1. trigonal Mo3SeTe7W (P3m1): PBE0@PBE computed direct gap Eg,dir 1.933 eV
2. orthorhombic CaH4Sr (Pmn2_1): SevenNet-l3i5 (machine-learned potential) bulk elastic modulus 43 GPa
3. monoclinic Ag2Al3Cu3 (C2/m), under 2 GPa: DFT (PBEsol) volume per atom 14 Å³/atom
4. HfW2MoN4 (P-3m1), +1.5% biaxial strain in the (10-10) plane: DFT (r2SCAN) density of electronic states g(E) within roughly 0.2 eV on either side of the Fermi level 0.344 states/eV per atom, ΔE vs. the undeformed cell 10.22 meV per atom, avg. in-plane stress (+ = tension) 10.43 GPa